Computed values

LaMg2Ni2(001) surface (C2/m), Mg termination above Ni; r2SCAN meta-GGA; outward displacement of the outermost Mg atoms relative to the slab centre -0.08 angstrom